When atomic H adsorbed on Rh(111) precovered with 3.0 PF3 per nm² (1.01 nm² cell) is calculated with rev-vdW-DF2, the q_ads (Bader) is -0.16 e, the adsorbate-induced work function change is 0.00 eV and the upper end of the adsorbate's harmonic vibrational spectrum is 1098 cm-1.
We ran r2SCAN+rVV10 on a C atom (in C4H4S; bonded to H and C, and to 3 Mo of the surface) of reacted thiophene (rearranged) on uncovered (110) face of molybdenum (adsorption density 0.89 nm⁻²) (remark: other products may be lower) and found that its C–H bond length is 1.15 Å, its C–C bond length is 1.44 Å, its closest C–Mo contact distance to the surface is 2.19 Å, its d_max(C–Mo_surf) is 2.27 Å and its perpendicular height above the outermost heavy atom of the adsorbate-free substrate is 1.5 Å.
We ran RPBE on rescaled r2SCAN geometries on a freestanding 0.67 nm thick membrane with (010) surface orientation, made of NiSi (space group Pnma) (thickness: 4 atomic layers, top-side adsorbate: ordered F at 3.5 atoms/nm², temperature: 300 K, transport direction: [100]) (remark: not checked against measurements) and found that its ballistic conductance per unit width at E − EF = -0.2 eV is 3.68 G₀/nm, its ballistic conductance per unit width at E − EF = -0.1 eV is 3.85 G₀/nm, its ballistic conductance per unit width at E − EF = +0.1 eV is 5.08 G₀/nm and its ballistic conductance per unit width at E − EF = +0.2 eV is 5.07 G₀/nm.
We ran optB88-vdW//rev-vdW-DF2 on the reaction SiHCH3* → CH3* + SiH* on Si-terminated C49-TiSi2(021) (axes a < c < b) (remark: not checked against measurements) and found that its ΔE of reaction with adsorbates at infinite separation is -0.36 eV.
We ran rev-vdW-DF2 on the SiCl₃OC(CH₃)(CHC(CH₃)(O)) surface species on (011)-oriented, Si-terminated PtSi (axes chosen so that b < a < c) (remark: this method missed its lab check; a lower, chelated state may have been missed) and found that its binding energy to the surface (negative if bound) is -2.53 eV and its formation energy referenced to gas-phase CH₄, H₂O, SiH₄, HCl and H₂ is -0.02 eV.
We ran r2SCAN+rVV10 on H₂O₂ on (2×1) Si₀.₅Ge₀.₅(100) with the dimer dangling bonds saturated by chlorine, one Cl per dimer atom (molecularly adsorbed at 0.82 per nm²) (remark: one random arrangement of the alloy; at best metastable, as a reacted form is lower in r2SCAN+rVV10) and found that its adsorbate net charge from Bader analysis is -0.06 e and its vacuum-level change caused by the adsorbate is -0.21 eV.
We ran HSE06 + Boltzmann transport with a constant relaxation time on SrPtGe₃ (space group I4mm) (r2SCAN-relaxed structure) (remark: the same calculation in r2SCAN missed its lab check on Hall coefficients for a constant mean free path) and found that its ordinary low-field Hall coefficient RH for B ∥ a at 295 K (negative for electrons) is 2.29 ×10⁻¹⁰ m³/C, its ordinary part of the weak-field Hall coefficient at 295 K for H//c (RH < 0 if electron-like) is 5.16 ×10⁻¹⁰ m³/C and its 295 K ordinary Hall coeff. (low field, avg. over directions, − for electrons, + for holes) is 3.25 ×10⁻¹⁰ m³/C.
When Mg_Ga in beta-Ga₂O₃ (Ga sublattice position coordinated by 6 O atoms, mean separation 2.00 Å, total spin magnetization 1 μB (charge state 0), 0 μB (charge state -1)) is calculated with r2SCAN (remark: this level is far from its measurements), the offset ΔQ of the potential energy curve minima for charge states 0 and -1 is 0.88 amu^½ Å and the maximum displacement of any atom between the q = 0 and q = -1 geometries is 0.05 Å.
When the gas-phase dissociative electron attachment e⁻ + Hf(OMe)4 → Hf(OMe)3 + OCH3⁻ is calculated with B2GP-PLYP-D3(BJ)//ωB97X-D3(BJ) (remark: not checked against measurements), the minimum energy thermochemically required for the reaction at 0 K is 3.66 eV.
When Ru(CH3C(O)CHC(CH2)O)(acac)2 adsorbed on Ru(0001) (acac: acetylacetonate) is calculated with RPBE//rev-vdW-DF2 (remark: the same calculation in rev-vdW-DF2 missed its lab check; close to its periodic image, so may depend on the cell's size), the formation energy w.r.t. Ru(s) + CH₄(g) + H₂O(g) + H₂(g) is 21.06 eV.
When an O atom (bonded to 3 In and 1 Zn; 2.80 Å from the defect) at an O vacancy holding two H (charge 0; as two H on metals; the missing O was bonded to 2 In, 1 Ga and 1 Zn; nearest metals Ga at 2.1 Å, In at 2.2 Å, Zn at 2.3 Å, In at 2.5 Å and Zn at 3.2 Å) in a-InGaZnO₄ is calculated with r2SCAN (remark: not checked against measurements; a learned potential made the glass; with the core hole its sign may differ), the ΔEB(O 1s, initial state) with respect to the pristine-film O average is -0.04 eV and the initial-state ΔBE(O 1s) vs. the same atom without the defect is -0.07 eV.
When AlCl3 adsorbed on fluorinated MgO(111), with 13.1 bridging F per nm² (molecularly adsorbed at 1.09 per nm²) is calculated with RPBE-D3//r2SCAN+rVV10 (remark: not checked against measurements; counts from the monomer, though the vapour can be largely dimers), the ΔE_ads (negative means binding) is -0.57 eV.